At the r2SCAN meta-GGA level, tetragonal CaNi2Sb2 (space group I4/mmm) shows a small-sphere absorption in water over the 400–700 nm range of 20 μm²/μm³ and a small-sphere absorption in water over the 700–1350 nm range of 9.1 μm²/μm³.